Simulation summary

| formula | symmetry | system | theory | remark | result |
|---|---|---|---|---|---|
| TiN | Fm-3m | interstitial Cl, another low site, Cl takes a site of N and pushes that atom out, Cl next to 6 Ti and 10 N, host N displaced off the lattice sites, 0.13 Å from the nearest ideal N site | r²SCAN | rough, from a coarse k-mesh | relaxation volume 23.7 Å³ |
| quartz (SiO2) | P3_221 | Cu_Si | DD-RSH-CAM | less sure for a partly filled d or f shell; the carriers may be the host's own; a charge may not be stable; the host's gap may be too wide; this method missed its lab check | transition level above valence band (+1/0) 3.42 eV; transition level below conduction band (+1/0) 7.50 eV |
| reaction Mo((CH3)3CN)(N(CH3)2)* → Mo(N(CH3)2)* + (CH3)3CN* on Si-terminated Mo3Si(110) | - | - | optB88-vdW//rev-vdW-DF2 | this method puts whole depositions too far uphill | reaction energy (each species adsorbed separately) 0.33 eV |
| the gas-phase dissociation W(CO)2(N2) → W(CO)2 + N2 | - | - | B2GP-PLYP-D3(BJ)//ωB97X-D3(BJ) | not checked against measurements | bond dissociation energy at 0 K 1.60 eV |
| Σ13 [001](320) symmetric tilt boundary in CsCl-type RhAl | - | - | PBEsol | not checked against measurements | grain boundary energy 1.630 J/m² |
| the product complex of the gas-phase ligand exchange TiF4 + Al(C2H5)3 → Ti(C2H5)F3 + Al(C2H5)2F | - | singlet | ωB97X-D3(BJ) | - | Ti-F distance (bond that the reaction breaks) 2.03 Å; Ti-F Mayer bond order (bond that the reaction breaks) 0.39; Al-C distance (bond that the reaction breaks) 4.09 Å; Al-C Mayer bond order (bond that the reaction breaks) 0.00; Ti-C distance (bond that the reaction forms) 2.02 Å; Ti-C Mayer bond order (bond that the reaction forms) 1.17 |
| (100)-oriented Si slab with a 2×1 reconstruction and every dimer atom singly terminated by F | - | one impact of a neutral 5 eV H atom, incident along the normal, on a line that passes 1.31 Å from Si 2.5 Å below the top and 0.63 Å from Si 3.9 Å below the top, slab at 0 K, at the moment of the greatest force on the projectile | r²SCAN+rVV10 on r²SCAN geometries | not checked against measurements; one trajectory, not a mean | potential energy (relative to the slab at rest and the projectile far away) 4.31 eV |
| hydroxylated α-Al2O3(0001) slab bearing 15.3 bridging OH per square nanometer of surface | - | band of the Al-O stretch of OH bonded to two Al (mixed with the motion of the slab's own bonds; 3 modes per cell) at the reacting site after the step O-H* + HfI4 → O-HfI3* + HI, 1.4 nm² cell | PBEsol | the product may have lower forms | mean length of the stretching bonds 1.816 Å |